* C14H14N4O6 (P-1), -1.5% uniaxial strain along [100]: r2SCAN+D3(BJ) mean transverse strain 0.374 %
* Sr2RhCdN (P4/mmm), +1% uniaxial strain along [001]: DFT-r2SCAN mean transverse strain -0.308 %
* Ba2AlGaSn2H2 (P3m1), +2.25% uniaxial strain along [0001]: DFT-r2SCAN mean transverse strain -0.326 %
* PtRhNiAl3 (P4mm), +1.2% uniaxial strain along [110]: DFT-r2SCAN mean transverse strain -0.414 %
* stannite copper zinc germanium selenide, uniaxial strain ε = +1% along [110]: DFT-r2SCAN mean transverse strain -0.301 %
* Hf2CoCu3Al2 (P3m1), uniaxial strain ε = -1.6% along [11-20]: DFT-r2SCAN mean transverse strain 0.461 %
* ordered Hf0.5Ti1.5N (P4mm), uniaxial strain ε = +2.25% along [001]: DFT-r2SCAN mean transverse strain -0.559 %
* Zr8In4Cd3Ga (I4/mmm), -0.5% uniaxial strain along [001]: DFT-r2SCAN mean transverse strain 0.189 %